First-principles data

Task: estimate the PBEsol+DMFT result for a neutral chromium vacancy defect (Vac_Cr) in tetragonal As2 Cr2 Sr1 (I4/mmm) (25-atom simulation cell) (remark: not the ground state).
Answer: largest lasting moment of a d shell in the paramagnet 2.554 μB and largest instantaneous moment of a d shell 3.086 μB

Q: What does HISS give for Ag6Ni2RhAu3 (Cmmm)?
A: The calculated band gap is 0.0 eV.

Task: estimate the r²SCAN+rVV10 result for monoclinic Ag2 Rh1 Sr4(110) surface (C2/m) (slab thickness = 8.8 Å).
Answer: work function 2.5 eV

Task: estimate the r2SCAN meta-GGA result for an indium substitutional on tin (In_Sn) in tetragonal Ni5 Pt1 Sn2 (I4/mmm) (1 out of 8).
Answer: substitution energy 0.3 eV

Task: estimate the r2SCAN meta-GGA result for the (110) surface of Rb2PdCl3I (Amm2) (10.3 Å film).
Answer: calculated band gap 1.3 eV

Q: What does r2SCAN meta-GGA give for Zn substituting for Mg in Ca2Mg3Pd (R-3m) (16.7% Zn)?
A: The lattice constant a is 5.890 Å, the lattice constant c is 14.18 Å, the mean distance from the doped site to its 12 nearest neighbours is 3.155 Å and the change in volume per atom is -4.165 %.

Q: What does r2SCAN meta-GGA give for the (110) surface of PdNi2Al3 (P4/mmm) (4.1 Å film)?
A: The mean distance to the nearest neighbour is 2.455 Å, the distance between the film's outermost nuclei is 2.120 Å and the shortest distance between two atoms is 2.420 Å.

Task: estimate the Hartree-Fock result for monoclinic Al4 N8 Sc3 Y1 (Cm).
Answer: calculated widest gap near the Fermi level 9.208 eV and calculated gap between filled and empty levels 9.208 eV

Q: What does DFT-LDA give for the (010) surface of LaO2 (C2/m) (6.1 Å film) (remark: doubtful: it includes the strain energy of another functional's geometry)?
A: The surface energy is 1.2 J/m².

Q: What does GGA-PBEsol give for tetragonal Ag6 As5 Ba2 (I4/mmm)?
A: The formation energy is -0.4 eV per atom.

Q: What does optB88-vdW give for tetragonal Ag1 K2 Li3 O8 V2 (P-4) (remark: doubtful: it includes the strain energy of another functional's geometry)?
A: The formation energy is -2.4 eV per atom.

Q: What does r2SCAN meta-GGA give for tetragonal Pd3 Ti5(110) surface (P4/mmm) (slab thickness = 8.2 Å)?
A: The mean distance to the nearest neighbour is 2.658 Å, the distance between the film's outermost nuclei is 6.296 Å and the shortest distance between two atoms is 2.624 Å.

Task: estimate the r2SCAN meta-GGA result for a lead substitutional on indium (Pb_In) in tetragonal Ga1 In2 P2 Sb1 (I-4m2) (1 out of 10).
Answer: substitution energy 1.5 eV

Task: estimate the GGA-PBEsol result for triclinic Mg4 S1 Se4 Zn1 (P1).
Answer: hole mass (harmonic mean over directions) 0.474 m_e, shear modulus (Hill average) 17.50 GPa, Young's modulus (Hill average) 47.30 GPa, highest zone-centre vibration of the computed cell 324.8 cm⁻¹, energy of mixing from Zn5SSe4 and Mg5SSe4 in the I-4 structure 8.125 meV/atom and Poisson's ratio (Hill average) 0.351

Q: What does SG4 give for tetragonal Au5 Pt4(110) surface (I4/mmm) (slab thickness = 18.1 Å) (remark: doubtful: it includes the strain energy of another functional's geometry)?
A: The surface energy is 2.0 J/m².

Task: estimate the GGA-PBEsol result for a zinc substitutional on copper (Zn_Cu) in hexagonal Co4 Cu1 Ni1 (P-6) (1 out of 6).
Answer: substitution energy -0.3 eV